Computed values

[DFT-r2SCAN] Al3 Mg5 Y4 (P-6m2): mean atomic volume = 23.5 Å^3/atom